Simulation summary

PET-OMAD-S (machine-learned potential) run on ordered MgS0.5Se0.5 (space group P-4m2) finished: enthalpy of formation = -1.31 eV per atom